DFT results

Compound  Space group  System  Method  Remark  Result
Ni2Al3  P-3m1  Pd on Al's site, the lowest of the inequivalent sites  optB86b-vdW on r²SCAN geometries  not checked against measurements  heat of solution of palladium (references: bulk Pd and bulk Al) 0.84 eV
W2N  I4_1/amd, no. 141  Hf_W  PBEsol on r²SCAN geometries  not checked against measurements; the host's order may not be its lowest  heat of solution of hafnium (references: bulk Hf and bulk W) -2.20 eV
Mo2N  I4_1/amd, no. 141  Os_Mo  r2SCAN meta-GGA  not checked against measurements; the host's order may not be its lowest; the perfect host can distort, which makes this less sure; the ideal crystal is unstable in this method; may not be converged with the cell's size  heat of solution of osmium (references: bulk Os and bulk Mo) 1.21 eV
ZrN  Fm-3m  interstitial P, most stable site, P takes a site of N and pushes that atom out, P next to 1 N, host N displaced off the lattice sites, P taken from PH3 with release of H2  r²SCAN+rVV10 on rescaled r²SCAN geometries  not checked against measurements  solution energy without ZPE correction 5.59 eV; heat of solution with the ZPE correction calculated in r2SCAN 5.44 eV
RhSi  Pnma  Be on Rh's site, rich limits set by the pure elements or spontaneous vacancies, ignoring other compounds  RPBE on r²SCAN geometries  not checked against measurements  defect formation energy of dissolved Be, Rh-rich chemical potentials, bulk Be reference 2.10 eV; defect formation energy of dissolved Be, Si-rich chemical potentials, bulk Be reference 0.52 eV
TiN  Fm-3m, no. 225  Sb_Ti, chemical-potential range limited by precipitation of the pure elements or by vacancies forming spontaneously, without other compounds as competing phases  PBEsol on r²SCAN geometries  not checked against measurements  defect formation energy of dissolved Sb, Ti-rich chemical potentials, bulk Sb reference 6.99 eV; defect formation energy of dissolved Sb, N-rich chemical potentials, bulk Sb reference 4.45 eV
WSi2  I4/mmm  Ca on W's site, rich limits set by the pure elements or spontaneous vacancies, ignoring other compounds  optB86b-vdW on r²SCAN geometries  not checked against measurements; may not be converged with the cell's size  defect formation energy of dissolved Ca, W-rich chemical potentials, bulk Ca reference 3.32 eV; defect formation energy of dissolved Ca, Si-rich chemical potentials, bulk Ca reference 2.40 eV
Ni2Si  Pnma  Be on Ni's site, the lowest of the inequivalent sites  optB86b-vdW on r²SCAN geometries  not checked against measurements  heat of solution of beryllium (references: bulk Be and bulk Ni) 0.84 eV
AlSc  Pm-3m, no. 221  Nb_Sc, chemical-potential range limited by precipitation of the pure elements or by vacancies forming spontaneously, without other compounds as competing phases  PBEsol on r²SCAN geometries  not checked against measurements  defect formation energy of dissolved Nb, Sc-rich chemical potentials, bulk Nb reference 1.11 eV; defect formation energy of dissolved Nb, Al-rich chemical potentials, bulk Nb reference 0.18 eV
NbC  Fm-3m  Pt on Nb's site  optB86b-vdW on r²SCAN geometries  not checked against measurements  heat of solution of platinum (references: bulk Pt and bulk Nb) 5.00 eV
amorphous-phase SnO2  -  one N2 molecule, energetically preferred site in one glass model, centered 2.24 Å from the nearest atom of the unperturbed network, closest approach N–O at 2.39 Å  r²SCAN+rVV10  not checked against measurements; a learned potential made the glass; for the intact gas, which may also react with the glass  solution energy (relative to the free gas, negative if bound) 0.88 eV; ZPE correction to E_sol 0.08 eV
Ni3Si  Pm-3m, no. 221  He_i, lowest-energy site, He coordinated by 3 Ni and 1 Si, relative to He gas  r²SCAN+rVV10 on rescaled r²SCAN geometries  not checked against measurements  solution energy without ZPE correction 5.17 eV; heat of solution with the ZPE correction calculated in r2SCAN 5.28 eV
NbSi2  P6_222, no. 180  Li_Si, chemical-potential range limited by precipitation of the pure elements or by vacancies forming spontaneously, without other compounds as competing phases  optB86b-vdW on r²SCAN geometries  not checked against measurements  defect formation energy of dissolved Li, Nb-rich chemical potentials, bulk Li reference 0.33 eV; defect formation energy of dissolved Li, Si-rich chemical potentials, bulk Li reference 1.13 eV
Mo3Al  Pm-3n  Cr on Mo's site, rich limits set by the pure elements or spontaneous vacancies, ignoring other compounds  optB86b-vdW on r²SCAN geometries  not checked against measurements  defect formation energy of dissolved Cr, Mo-rich chemical potentials, bulk Cr reference 0.45 eV; defect formation energy of dissolved Cr, Al-rich chemical potentials, bulk Cr reference 0.15 eV
MoSi2  I4/mmm, no. 139  Fe_Si, chemical-potential range limited by precipitation of the pure elements or by vacancies forming spontaneously, without other compounds as competing phases  PBEsol on r²SCAN geometries  not checked against measurements; may not be converged with the cell's size  defect formation energy of dissolved Fe, Mo-rich chemical potentials, bulk Fe reference 1.38 eV; defect formation energy of dissolved Fe, Si-rich chemical potentials, bulk Fe reference 2.28 eV
Au  Fm-3m  interstitial F, most stable site, F next to 4 Au, F taken from F2 gas  RPBE on rescaled r²SCAN geometries  not checked against measurements  solution energy without ZPE correction 0.19 eV; heat of solution with the ZPE correction calculated in r2SCAN 0.21 eV
excess Ir atom in non-crystalline GeSe  -  q = +1, EF = Eg/2 above the VBM, average of the lowest-energy sites of all cells  PBEsol on r²SCAN geometries  not checked against measurements; a learned potential made the glass  solution energy with respect to elemental bulk Ir -0.73 eV; solution energy relative to a free Ir atom -9.11 eV
TaSi2  P6_222, no. 180  Be_Ta  PBEsol on r²SCAN geometries  not checked against measurements  heat of solution of beryllium (references: bulk Be and bulk Ta) 3.44 eV
Ti5Si3  P63/mcm  S trapped at a vacancy of Ti, the lowest of the inequivalent Ti sites, S next to 5 Ti, including the vacancy's formation, S taken from H2S with release of H2, removed Ti referred to the pure element  r²SCAN+rVV10 on rescaled r²SCAN geometries  not checked against measurements; a site further from the vacancy may bind it more  solution energy without ZPE correction 0.35 eV; heat of solution with the ZPE correction calculated in r2SCAN 0.27 eV
ZrSi2  Cmcm, no. 63  Pd_Zr, chemical-potential range limited by precipitation of the pure elements or by vacancies forming spontaneously, without other compounds as competing phases  RPBE on r²SCAN geometries  not checked against measurements  defect formation energy of dissolved Pd, Zr-rich chemical potentials, bulk Pd reference 2.19 eV; defect formation energy of dissolved Pd, Si-rich chemical potentials, bulk Pd reference 0.53 eV
excess Zr atom in non-crystalline NbN  -  largest-void insertion with ionic relaxation, mean of the per-site values  RPBE on r²SCAN geometries  not checked against measurements; a learned potential made the glass; an estimate, as the glass settled further at some sites  solution energy with respect to elemental bulk Zr -0.67 eV
Os  P63/mmc  Pd on Os's site  optB86b-vdW on r²SCAN geometries  not checked against measurements  Pd defect formation energy (reference: elemental bulk Pd) 0.92 eV
AlOs  Pm-3m, no. 221  P_i, lowest-energy site, P coordinated by 2 Al and 4 Os, relative to gas-phase P2  r2SCAN meta-GGA  not checked against measurements  solution energy without ZPE correction 2.74 eV; solution energy E_sol including zero-point energy 2.81 eV
IrAl  Pm-3m  La on Al's site  RPBE on r²SCAN geometries  not checked against measurements  heat of solution of lanthanum (references: bulk La and bulk Al) 3.89 eV
TaC  Fm-3m, no. 225  vanadium substitutional on Ta, chemical-potential range limited by precipitation of the pure elements or by vacancies forming spontaneously, without other compounds as competing phases  PBEsol on r²SCAN geometries  not checked against measurements  defect formation energy of dissolved V, Ta-rich chemical potentials, bulk V reference -0.38 eV; defect formation energy of dissolved V, C-rich chemical potentials, bulk V reference -0.81 eV
TiSi2  Fddd, no. 70  Cr_Si  r2SCAN meta-GGA  not checked against measurements  heat of solution of chromium (references: bulk Cr and bulk Si) 1.81 eV
W  Pm-3n  K on W's site, the lowest of the inequivalent sites  PBEsol on r²SCAN geometries  not checked against measurements  K defect formation energy (reference: elemental bulk K) 7.75 eV
Ta4N3  I4/mmm, no. 139  one F atom captured by the N monovacancy, most favorable of the nonequivalent N sites, F surrounded by 5 Ta and 4 N, counting the cost of creating the vacancy, chemical potentials of F from gaseous F2 and of N from its elemental phase  r²SCAN+rVV10 on rescaled r²SCAN geometries  not checked against measurements  solution energy without ZPE correction 0.90 eV; heat of solution with the ZPE correction calculated in r2SCAN 0.93 eV
CoAl  Pm-3m  interstitial He, most stable site, He next to 2 Co, He taken from He gas  r²SCAN+rVV10 on rescaled r²SCAN geometries  not checked against measurements; run without spin, though r2SCAN would give the crystal moments  solution energy without ZPE correction 5.88 eV; heat of solution with the ZPE correction calculated in r2SCAN 5.98 eV
ZrB2  P6/mmm, no. 191  Ga_Zr  optB86b-vdW on r²SCAN geometries  not checked against measurements; may not be converged with the cell's size  heat of solution of gallium (references: bulk Ga and bulk Zr) 5.15 eV
excess Ni atom in non-crystalline La2O3  -  q = +1, EF = Eg/2 above the VBM, average of the lowest-energy sites of all cells  r2SCAN meta-GGA  not checked against measurements; a learned potential made the glass; the glass settled further in some cells  solution energy with respect to elemental bulk Ni 0.48 eV; solution energy relative to a free Ni atom -4.11 eV
AlTi2N  P6_3/mmc, no. 194  Mg_i  PBEsol on r²SCAN geometries  not checked against measurements; it pushes an atom of Al off its site  Mg defect formation energy (reference: elemental bulk Mg) 3.33 eV